{"formula": "GeIn₄S₃", "sg": "#139", "case": "p-type carriers", "xc": "r2SCAN + spin-orbit coupling", "remark": "The undoped crystal's own electrons and holes change the coefficient by 10 μV/K or more up to 10²¹ per cm³ at 300 K, up to 10²¹ at 600 K and up to 10²¹ at 900 K, and the second set's often at heavier doping and lower temperature too. Those values, of which some even have their sign reversed, hang on the overlap, and on giving electrons and holes the same relaxation time. r2SCAN can close a real gap. HSE06 gives these bands no gap", "Seebeck coefficient at 600 K and a carrier concentration of 1e+18 cm⁻³ [uV/K]": -5, "Seebeck coefficient at 600 K and a carrier concentration of 1e+19 cm⁻³ [uV/K]": -5, "Seebeck coefficient at 600 K and a carrier concentration of 1e+20 cm⁻³ [uV/K]": -5, "Seebeck coefficient at 600 K and a carrier concentration of 1e+21 cm⁻³ [uV/K]": -7}
{"formula": "ZrI3", "sg": "P63/mcm", "xc": "PBEsol + spin-orbit coupling", "plasma frequency [eV]": 2.2, "vF,rms [×10⁶ m/s]": 0.37, "ħω_ln [meV]": 6.7, "ħω̄_2 [meV]": 8.9, "λ⟨ω²⟩ [meV²]": 35, "λ-weighted median phonon energy [meV]": 6.6}